Computed values

Calculations on Y2In2Se5S (space group Cm) (-3% uniaxial strain along [001]) with DD-RSH-CAM yield a theoretical E_gap of 1.5 eV.

Calculations on Zn2HgMg2S5 (space group I-4m2, #119) (pressure: 1.5 GPa) with HISS+SOC yield a theoretical E_gap of 3.1 eV.

Calculations on Zn4Cd2S2TeSe3 (space group C2, #5) with MGGAC yield a theoretical E_gap of 2.1 eV.

Calculations on AlAsS4 (space group I-4, #82) with DFT (r2SCAN) yield a theoretical E_gap of 2.0 eV.

With DFT (PBEsol), we obtain for InAl5As4Sb2 (space group P3m1) a theoretical E_gap of 0.0 eV.

Calculations on TiHf2Te6 (space group R-3, #148) with DFT (r2SCAN) yield a theoretical E_gap of 0.0 eV.

With r2SCAN50, we obtain for Sn3ZrS7Se (space group P3m1, #156) (sheared by +1.12% between the [11-20] and [1-100] axes) a theoretical E_gap of 3.8 eV.

With hybrid DFT (HSE06), we obtain for Co2MoTa (space group Cmmm, #65) a theoretical E_gap of 0.0 eV.

With CAM-B3LYP, we obtain for orthorhombic TaLaO4 ([010] axis strained uniaxially by -1%) a theoretical E_gap of 8.1 eV.

With DFT (PBEsol), we obtain for Ir3VY2 (space group R-3m, #166) a theoretical E_gap of 0.0 eV.

With hybrid DFT (HSE06), we obtain for Au2PdLa (space group R3m, #160) a theoretical E_gap of 0.0 eV.

With HISS, we obtain for TiPt2 (space group I4/mmm) (on the lattice of HfPt2) a theoretical E_gap of 0.0 eV.